Simulation summary

| compound | space group | theory | remark | heat of formation [eV per atom] |
|---|---|---|---|---|
| MgPb2SnSe4 | #12 | PET-OMat-S (machine-learned potential) | - | -0.67 |
| InAl5Sb6 | #21 | DFT-PBEsol | - | -0.10 |
| Cu2ZnSiO4 | #12 | r2SCAN-L | doubtful: it includes the strain energy of another functional's geometry | -1.54 |
| zircon-type ScVO4 | I41/amd | SCAN+rVV10 | - | -3.25 |